DFT results

Calculations on NaTaCl6 in bilayer form with r²SCAN+rVV10 yield a work of separation W_sep of 0.219 J/m², an interfacial shear stiffness of 15.0 GPa/nm and a van der Waals gap (nucleus to nucleus) of 0.130 Å. Calculations on NiAl(110) (Pm-3m) grown on BAs(110) (F-43m) with r²SCAN+rVV10 (remark: this method failed a lab check: work of separation) yield a W_sep of 2.01 J/m².